DFT results

Within HSE06 ΔSCF on r2SCAN geometries, an O atom (neighbours Ga at 1.84 Å (which has 4 O), Zn at 1.94 Å (3 O), In at 2.19 Å (5 O), In at 2.50 Å (5 O); H at 2.25 Å; 2.25 Å from the defect) at an O vacancy holding one H (charge -1; as H on metal; the missing O was bonded to 2 In and 1 Zn; nearest metals In at 1.8 Å, In at 1.9 Å, Zn at 2.2 Å, Ga at 3.3 Å and Zn at 3.5 Å) in a-InGaZnO4 (cooling rate 3 K/ps) (remark: not checked against measurements; a learned potential made the glass; it may ionize in a larger cell; metals trap two of the electrons, and in HSE06 such forms are almost never as stable as charge +1; without the cell's charged background, about 0.2 eV higher per unit of positive charge) is found to have an O 1s core-level binding energy shift relative to the O average in the defect-free film of -0.28 eV.
Within r2SCAN+rVV10//rev-vdW-DF2, CH3CH2I(ads) → C2H5(ads) + I(ads) on Ir(111) at an I precoverage of 4.8 nm⁻² (1.03 nm² cell) (remark: the same calculation in rev-vdW-DF2 missed its lab check on clean surfaces' barriers; further bonds break past the saddle) is found to have a forward activation barrier from the adsorbed reactant of 0.34 eV, a reverse barrier referenced to the products adsorbed separately of 1.08 eV and an E_TS(covered) − E_TS(clean), both relative to the gas phase of 0.77 eV.